DFT (PBE) gives the (11-20) face of CuCrSe2 (copper chromium diselenide) (R3m, No. 160) (film 5.5 angstroms in thickness) a work function of 4.76 eV. DFT (PBEsol) gives Mg2Pb (magnesium plumbide) (P-3m1, No. 164) a density of states within about 0.4 eV of the Fermi level of 0.388 states/eV per atom. PET-MAD-S 1.6+D3(BJ) (machine-learned potential) predicts that Cd3ZnTe3S (R3m, No. 160) has a volume of 30.2 Å³/atom. DFT (PBE) predicts that Al substituting for Si in Si4GeC3 (P-43m) (1 in 16) has a density of states within about 0.4 eV of the Fermi level of 0.189 states/eV per atom.